| formula | space group | theory | remark | result | observed |
|---|---|---|---|---|---|
| HfV2O6 | Pmn21 | r2SCAN+U | - | largest atomic magnetic moment 0.81 μ_B; magnetization 0.24 T; energy gain of the FM state over the most stable alternative spin configuration 12 meV per magnetic atom | - |
| Gd2Ni2O5 | P4/mmm | r2SCAN meta-GGA | the magnetic order is undecided | largest atomic magnetic moment 6.96 μ_B; magnetization 0.00 T; energy gain of the FM state over the most stable alternative spin configuration -22 meV per magnetic atom | - |
| orthorhombic CrVO4 | Cmcm | r2SCAN meta-GGA | - | largest atomic magnetic moment 2.34 μ_B; magnetization 0.00 T; energy gain of the FM state over the most stable alternative spin configuration -17 meV per magnetic atom | ordered moment 2.1 μB (CrVO4 type, for Cr, neutron diffraction) |
| Ti2VPd | Fm-3m | r2SCAN meta-GGA | - | largest atomic magnetic moment 1.77 μ_B; magnetization 0.23 T; modulus of the electron spin polarization P(EF) 36 %; energy gain of the FM state over the most stable alternative spin configuration 95 meV per magnetic atom | - |
| KMg2FeAlSi3O12 | P1 | r2SCAN meta-GGA | the magnetic order is undecided | largest atomic magnetic moment 3.01 μ_B; magnetization 0.19 T | - |
| Mn3Pd7 | C2/m | r2SCAN meta-GGA | - | largest atomic magnetic moment 4.20 μ_B; magnetization 0.00 T; modulus of the electron spin polarization P(EF) 0.00 %; energy gain of the FM state over the most stable alternative spin configuration -46 meV per magnetic atom | - |
| MgFeGaO4 | P4122 | r2SCAN meta-GGA | - | largest atomic magnetic moment 3.92 μ_B; magnetization 0.00 T; energy gain of the FM state over the most stable alternative spin configuration -14 meV per magnetic atom | - |
| CuNbO3F | P-1 | r2SCAN+U+rVV10 | - | largest atomic magnetic moment 0.73 μ_B; magnetization 0.00 T; energy gain of the FM state over the most stable alternative spin configuration -2 meV per magnetic atom | - |
| Y4Co3Cu | Pmm2 | DFT (PBEsol) | the magnetic order is undecided | largest atomic magnetic moment 0.78 μ_B; magnetization 0.00 T; modulus of the electron spin polarization P(EF) 0.00 %; energy gain of the FM state over the most stable alternative spin configuration -3 meV per magnetic atom | - |
| Zr3Ga2 | P4/mbm | r2SCAN meta-GGA | - | largest atomic magnetic moment 0.57 μ_B; magnetization 0.00 T; modulus of the electron spin polarization P(EF) 0.00 %; energy gain of the FM state over the most stable alternative spin configuration -37 meV per magnetic atom | - |
| YZr3Al8 | R3m | r2SCAN meta-GGA | the magnetic order is undecided | largest atomic magnetic moment 0.19 μ_B; magnetization 0.02 T; modulus of the electron spin polarization P(EF) 25 %; energy gain of the FM state over the most stable alternative spin configuration 2 meV per magnetic atom | - |
| CdInCrS4 | Imma | r2SCAN meta-GGA | - | largest atomic magnetic moment 2.79 μ_B; magnetization 0.00 T; energy gain of the FM state over the most stable alternative spin configuration -9 meV per magnetic atom | - |